First-principles data

[r²SCAN+rVV10] strontium gold bismuth phosphide (Sr2Au2BiP) (P-6m2): imaginary part of the dielectric constant due to interband transitions at 0.5 eV = 1.8, imaginary part of the dielectric constant due to interband transitions at 0.75 eV = 6.6, imaginary part of the dielectric constant due to interband transitions at 1 eV = 7.0, imaginary part of the dielectric constant due to interband transitions at 1.25 eV = 13, imaginary part of the dielectric constant due to interband transitions at 1.5 eV = 7.0, imaginary part of the dielectric constant due to interband transitions at 2 eV = 17
[r2SCAN meta-GGA] BaNb4O5F (P4/mmm): imaginary part of the dielectric constant due to interband transitions at 0.5 eV = 0.79, imaginary part of the dielectric constant due to interband transitions at 0.75 eV = 6.5, imaginary part of the dielectric constant due to interband transitions at 1 eV = 16, imaginary part of the dielectric constant due to interband transitions at 1.25 eV = 20, imaginary part of the dielectric constant due to interband transitions at 1.5 eV = 11, imaginary part of the dielectric constant due to interband transitions at 2 eV = 8.6
[r2SCAN meta-GGA] Au4ZnAl2 (Pbam): imaginary part of the dielectric constant due to interband transitions at 3 eV = 11, imaginary part of the dielectric constant due to interband transitions at 5 eV = 4.3
[r2SCAN meta-GGA] Li2Mg2NiPtIn2 (P-4m2): imaginary part of the dielectric constant due to interband transitions at 0.5 eV = 49, imaginary part of the dielectric constant due to interband transitions at 0.75 eV = 26, imaginary part of the dielectric constant due to interband transitions at 1 eV = 11, imaginary part of the dielectric constant due to interband transitions at 1.25 eV = 6.4, imaginary part of the dielectric constant due to interband transitions at 1.5 eV = 6.4, imaginary part of the dielectric constant due to interband transitions at 2 eV = 8.6
[r2SCAN meta-GGA] calcium cobalt ruthenium boride (Ca2CoRu3B4) (P-4m2): imaginary part of the dielectric constant due to interband transitions at 0.5 eV = 34, imaginary part of the dielectric constant due to interband transitions at 0.75 eV = 15, imaginary part of the dielectric constant due to interband transitions at 1 eV = 8.7, imaginary part of the dielectric constant due to interband transitions at 1.25 eV = 8.6, imaginary part of the dielectric constant due to interband transitions at 1.5 eV = 11, imaginary part of the dielectric constant due to interband transitions at 2 eV = 10
[r2SCAN meta-GGA] Ni2Rh2GeSi (Pmc21): imaginary part of the dielectric constant due to interband transitions at 0.5 eV = 54, imaginary part of the dielectric constant due to interband transitions at 0.75 eV = 48, imaginary part of the dielectric constant due to interband transitions at 1 eV = 30, imaginary part of the dielectric constant due to interband transitions at 1.25 eV = 22, imaginary part of the dielectric constant due to interband transitions at 1.5 eV = 22, imaginary part of the dielectric constant due to interband transitions at 2 eV = 21
[r2SCAN meta-GGA] hafnium palladium carbide (Hf4PdC2) (Cmcm): imaginary part of the dielectric constant due to interband transitions at 3 eV = 8.8, imaginary part of the dielectric constant due to interband transitions at 5 eV = 8.5
[r2SCAN meta-GGA] intermetallic ScZrRuPd (F-43m): imaginary part of the dielectric constant due to interband transitions at 3 eV = 11, imaginary part of the dielectric constant due to interband transitions at 5 eV = 13
[r²SCAN+U] AgNi2AuO4 (P-6m2): imaginary part of the dielectric constant due to interband transitions at 3 eV = 4.1, imaginary part of the dielectric constant due to interband transitions at 5 eV = 7.0
[r2SCAN meta-GGA] intermetallic Ca3Au4Sn4 (Immm): imaginary part of the dielectric constant due to interband transitions at 3 eV = 13, imaginary part of the dielectric constant due to interband transitions at 5 eV = 5.7
[r²SCAN+rVV10] Sn3AsTe2 (I4/mmm): imaginary part of the dielectric constant due to interband transitions at 0.5 eV = 28, imaginary part of the dielectric constant due to interband transitions at 0.75 eV = 6.5, imaginary part of the dielectric constant due to interband transitions at 1 eV = 4.9, imaginary part of the dielectric constant due to interband transitions at 1.25 eV = 32, imaginary part of the dielectric constant due to interband transitions at 1.5 eV = 70, imaginary part of the dielectric constant due to interband transitions at 2 eV = 44
[r2SCAN meta-GGA] lanthanum yttrium indium nitride (LaY2InN) (P4/mmm): imaginary part of the dielectric constant due to interband transitions at 0.5 eV = 0.06, imaginary part of the dielectric constant due to interband transitions at 0.75 eV = 2.9, imaginary part of the dielectric constant due to interband transitions at 1 eV = 12, imaginary part of the dielectric constant due to interband transitions at 1.25 eV = 19, imaginary part of the dielectric constant due to interband transitions at 1.5 eV = 32, imaginary part of the dielectric constant due to interband transitions at 2 eV = 16
[r2SCAN meta-GGA] intermetallic Sr2Cu2Ag (Immm): imaginary part of the dielectric constant due to interband transitions at 0.5 eV = 78, imaginary part of the dielectric constant due to interband transitions at 0.75 eV = 57, imaginary part of the dielectric constant due to interband transitions at 1 eV = 33, imaginary part of the dielectric constant due to interband transitions at 1.25 eV = 20, imaginary part of the dielectric constant due to interband transitions at 1.5 eV = 14, imaginary part of the dielectric constant due to interband transitions at 2 eV = 8.5
[r2SCAN meta-GGA] tantalum nickel boride (Ta2NiB3) (Fmmm): imaginary part of the dielectric constant due to interband transitions at 0.5 eV = 78, imaginary part of the dielectric constant due to interband transitions at 0.75 eV = 44, imaginary part of the dielectric constant due to interband transitions at 1 eV = 29, imaginary part of the dielectric constant due to interband transitions at 1.25 eV = 21, imaginary part of the dielectric constant due to interband transitions at 1.5 eV = 23, imaginary part of the dielectric constant due to interband transitions at 2 eV = 18
[r2SCAN meta-GGA] intermetallic Zr6RuPt (I4/mmm): imaginary part of the dielectric constant due to interband transitions at 3 eV = 15, imaginary part of the dielectric constant due to interband transitions at 5 eV = 9.9
[r2SCAN meta-GGA] BaAu11Al (C2/m): imaginary part of the dielectric constant due to interband transitions at 0.5 eV = 80, imaginary part of the dielectric constant due to interband transitions at 0.75 eV = 61, imaginary part of the dielectric constant due to interband transitions at 1 eV = 47, imaginary part of the dielectric constant due to interband transitions at 1.25 eV = 37, imaginary part of the dielectric constant due to interband transitions at 1.5 eV = 24, imaginary part of the dielectric constant due to interband transitions at 2 eV = 14
[r2SCAN meta-GGA] LiSn2SeS3 (R-3m): imaginary part of the dielectric constant due to interband transitions at 3 eV = 4.6, imaginary part of the dielectric constant due to interband transitions at 5 eV = 9.8
[r2SCAN meta-GGA] copper nickel rhodium sulfide (CuNiRhS4) (Imma): imaginary part of the dielectric constant due to interband transitions at 3 eV = 15, imaginary part of the dielectric constant due to interband transitions at 5 eV = 5.9
[r2SCAN meta-GGA] intermetallic NiZn2Ga (P63/mmc): imaginary part of the dielectric constant due to interband transitions at 3 eV = 18, imaginary part of the dielectric constant due to interband transitions at 5 eV = 10
[r2SCAN meta-GGA] Sc4Ru2PdZn (R-3m): imaginary part of the dielectric constant due to interband transitions at 3 eV = 12, imaginary part of the dielectric constant due to interband transitions at 5 eV = 9.6
[r2SCAN meta-GGA] intermetallic La2AuSn8 (P4/mmm): imaginary part of the dielectric constant due to interband transitions at 3 eV = 13, imaginary part of the dielectric constant due to interband transitions at 5 eV = 5.3
[r2SCAN meta-GGA] yttrium iridium silicide (YIr3Si2) (Imma): imaginary part of the dielectric constant due to interband transitions at 3 eV = 12, imaginary part of the dielectric constant due to interband transitions at 5 eV = 8.7
[r2SCAN meta-GGA] SrAlF6 (Fm-3m): imaginary part of the dielectric constant due to interband transitions at 0.5 eV = 4.8, imaginary part of the dielectric constant due to interband transitions at 0.75 eV = 4.0, imaginary part of the dielectric constant due to interband transitions at 1 eV = 0.09, imaginary part of the dielectric constant due to interband transitions at 1.25 eV = 0.00, imaginary part of the dielectric constant due to interband transitions at 1.5 eV = 0.02, imaginary part of the dielectric constant due to interband transitions at 2 eV = 0.01
[r2SCAN meta-GGA] calcium ruthenium iridium arsenide (CaRuIrAs2) (I-4m2): imaginary part of the dielectric constant due to interband transitions at 3 eV = 10, imaginary part of the dielectric constant due to interband transitions at 5 eV = 9.6
[r2SCAN meta-GGA] MgRuIrSi (F-43m): imaginary part of the dielectric constant due to interband transitions at 0.5 eV = 18, imaginary part of the dielectric constant due to interband transitions at 0.75 eV = 5.6, imaginary part of the dielectric constant due to interband transitions at 1 eV = 3.0, imaginary part of the dielectric constant due to interband transitions at 1.25 eV = 2.0, imaginary part of the dielectric constant due to interband transitions at 1.5 eV = 2.5, imaginary part of the dielectric constant due to interband transitions at 2 eV = 6.6
[r2SCAN meta-GGA] intermetallic HfMoAl (Pnma): imaginary part of the dielectric constant due to interband transitions at 3 eV = 16, imaginary part of the dielectric constant due to interband transitions at 5 eV = 9.8
[r2SCAN meta-GGA] calcium platinum germanide (Ca2Pt3Ge5) (Ibam): imaginary part of the dielectric constant due to interband transitions at 0.5 eV = 64, imaginary part of the dielectric constant due to interband transitions at 0.75 eV = 41, imaginary part of the dielectric constant due to interband transitions at 1 eV = 35, imaginary part of the dielectric constant due to interband transitions at 1.25 eV = 33, imaginary part of the dielectric constant due to interband transitions at 1.5 eV = 22, imaginary part of the dielectric constant due to interband transitions at 2 eV = 16
[r2SCAN meta-GGA] Sr2PdZn3Sn4 (P-4m2): imaginary part of the dielectric constant due to interband transitions at 3 eV = 14, imaginary part of the dielectric constant due to interband transitions at 5 eV = 6.3
[r2SCAN meta-GGA] intermetallic MgZrAu2Zn2 (P-3m1): imaginary part of the dielectric constant due to interband transitions at 0.5 eV = 70, imaginary part of the dielectric constant due to interband transitions at 0.75 eV = 33, imaginary part of the dielectric constant due to interband transitions at 1 eV = 18, imaginary part of the dielectric constant due to interband transitions at 1.25 eV = 11, imaginary part of the dielectric constant due to interband transitions at 1.5 eV = 10, imaginary part of the dielectric constant due to interband transitions at 2 eV = 14
[r2SCAN meta-GGA] intermetallic Hf2Pd3Au (P4mm): imaginary part of the dielectric constant due to interband transitions at 3 eV = 15, imaginary part of the dielectric constant due to interband transitions at 5 eV = 16
[r2SCAN meta-GGA] CuZr2S4 (Fd-3m): imaginary part of the dielectric constant due to interband transitions at 0.5 eV = 3.8, imaginary part of the dielectric constant due to interband transitions at 0.75 eV = 2.1, imaginary part of the dielectric constant due to interband transitions at 1 eV = 1.8, imaginary part of the dielectric constant due to interband transitions at 1.25 eV = 1.2, imaginary part of the dielectric constant due to interband transitions at 1.5 eV = 1.6, imaginary part of the dielectric constant due to interband transitions at 2 eV = 9.9
[r2SCAN meta-GGA] intermetallic Co5Ir (P-62m): imaginary part of the dielectric constant due to interband transitions at 0.5 eV = 65, imaginary part of the dielectric constant due to interband transitions at 0.75 eV = 34, imaginary part of the dielectric constant due to interband transitions at 1 eV = 33, imaginary part of the dielectric constant due to interband transitions at 1.25 eV = 44, imaginary part of the dielectric constant due to interband transitions at 1.5 eV = 49, imaginary part of the dielectric constant due to interband transitions at 2 eV = 39